Formula & Space group & Case & Functional & Atomic volume [Å^3/atom] \\
\hline
Nb$_4$S$_4$Ta & Cm, #8 & treated as non-magnetic & DFT (r2SCAN) & 17 \\
Au$_7$Ir$_3$Zr$_5$ & I4mm, #107 & - & DFT (r2SCAN) & 18 \\
Zr4W5Mo3 & R-3m & - & DFT (r2SCAN) & 18 \\
Ga$_6$O$_{14}$Sr$_4$ & R3, #146 & - & hybrid DFT (HSE06) & 17 \\
Cs$_2$Ge$_2$O$_7$Si & Pmn2$_1$, #31 & - & r²SCAN+rVV10 & 17 \\
LuNi & Pnma & - & DFT (r2SCAN) & 19 \\
CHf$_3$KN$_4$Sc & R3m, #160 & - & DFT (r2SCAN) & 13 \\
Sc$_3$B$_2$CHF & P3m1, #156 & - & DFT (r2SCAN) & 11 \\
AlGaGeP$_4$Zn & I$\bar{4}$, #82 & - & r²SCAN+rVV10 & 20 \\
N$_3$Pd$_2$Ti$_4$ & P$\bar{3}$m1, #164 & - & DFT (r2SCAN) & 12 \\
CdMgO$_{14}$Ta$_3$Tl$_3$ & R$\bar{3}$m, #166 & - & r²SCAN+rVV10 & 13 \\
InPdSb & P4/nmm, #129 & - & DFT (r2SCAN) & 23 \\
Hf$_2$O$_{10}$Pb$_3$ & P2$_1$/c, #14 & - & DFT (r2SCAN) & 13 \\
Ba$_5$O$_4$Te & Cmcm, #63 & - & DFT (r2SCAN) & 27 \\
N$_5$PSnZn$_3$ & P2$_1$, #4 & - & r²SCAN+rVV10 & 11 \\
Zr8Ni9Sn8 & F-43m & - & DFT (r2SCAN) & 18 \\